DFT results

With optB88-vdW//r²SCAN+rVV10, we obtain for bis(ethylcyclopentadienyl)ruthenium adsorbed on a full inhibitor layer of diethyl disulfide (bound by Et2S2 → 2 C2H5S*; 2.8 per nm²), less one molecule per cell, on pristine TiN(100) (slab cell with a surface area of 1.78 nm²) (remark: not checked against measurements) a molecular ΔE_ads (negative for binding) of -0.98 eV.